First-principles data

[HSE06] diamond-cubic germanium [Fd3̄m], vacancy–hydrogen defect pair (V_{Ge}–Hᵢ), exp. lattice, q = -3, C3v (remark: the cell may be too small): defect bond length d_H-Ge from a single-k-point calculation in the 64-site supercell = 1.545 Å
[RPBE ΔSCF on r2SCAN+rVV10 geometries] bare (110) face of RuAl, surface Ru atom (bonded to 6 Al and 4 Ru, and to O of the adsorbate; 0.1 Å above the adsorbate-free surface's top heavy atom) beside intact adsorbed MoOCl4, θ = 1.00 nm⁻² (remark: its lab check passed, but had no case like this; at best metastable, as a reacted form is lower): ΔBE(Ru 3d5/2) vs. the substrate peak = 0.30 eV
[HSE06 (relaxed in HSE06)] two H at a single O vacancy site in amorphous In Zn oxide with In and Zn in the atomic ratio 1:2 (remark: a learned potential made the glass; not checked against measurements): standard deviation over sites of the lowest single-hop migration barrier for H moving between metal atoms, charge state 0 = 0.32 eV
[r2SCAN] amorphous InGaZnO_x (In/Ga/Zn molar ratio 4/1/1), O atom (bonded to 3 In; 3.25 Å from the defect) at an O vacancy holding one H (charge -1; as H on metal; the missing O was bonded to 4 In; nearest metals Ga at 1.7 Å, In at 1.7 Å, In at 1.8 Å, In at 3.2 Å and Zn at 3.6 Å) (remark: such values missed their lab check; a learned potential made the glass; it may ionize in a larger cell; metals trap two of the electrons, and in HSE06 such forms are almost never as stable as charge +1): ¹⁷O quadrupole coupling C_Q (eQV_zz/h) = 5.06 MHz, EFG tensor asymmetry = 0.59
[HSE06 on r2SCAN geometries] amorphous indium-zinc oxide (1:1 In:Zn), O atom (bonded to 2 In and 2 Zn; 2.76 Å from the defect) at an O vacancy (charge +2; the missing O was bonded to 3 In and 1 Zn; nearest metals In at 2.1 Å, Zn at 2.5 Å, In at 2.6 Å, In at 2.6 Å and In at 3.5 Å) (remark: such values missed their lab check; a learned potential made the glass; includes a lasting rearrangement of the glass): ¹⁷O quadrupole coupling C_Q (eQV_zz/h) = 2.82 MHz
[HSE06] O dangling bond (backed by one Si) near the interface of SiO2 on Si(001), 4.0 Å from interface 1 on the amorphous SiO₂ side, EF at the valence-band top of Si, relative to molecular H₂ (remark: one site in one model; not checked against measurements): defect formation energy at charge -1, measured from the H-passivated configuration of the site = 2.38 eV
[HSE06 (partly with r2SCAN force constants) + T-matrix and Boltzmann transport] zinc blende aluminum monophosphide [F4̄3m], substitutional zinc on the aluminum site (Zn_{Al}), q = -1, defect density 1×10²⁰ cm⁻³, without phonon-carrier scattering (remark: the same calculation in r2SCAN missed its lab check on dopants that give free carriers; the defect's scattering is probably a little low): lattice thermal conductivity (LTC) at T = 200 K = 80.9 W/m·K, lattice thermal conductivity (LTC) at T = 400 K = 43.4 W/m·K, lattice thermal conductivity (LTC) at T = 600 K = 30.3 W/m·K
[r2SCAN+rVV10] amorphous GeS2, reaction Ge-S + H2O → Ge-OH + H-S of one molecule with one Ge-S bond, at one 2.22 Å bond picked as typical, with the attacked Ge bonded to 4 S, and the leaving S to 2 Ge at an angle of 100° to the bond, in the product (remark: a learned potential made the glass): internuclear distance r between the attacked germanium and the leaving sulfur = 3.93 Å, Ge···O separation of the attacked centre and the guest molecule's O = 1.79 Å, distance between the O of the molecule and the transferred H = 1.60 Å, d(S_leaving–H_transferred) = 1.38 Å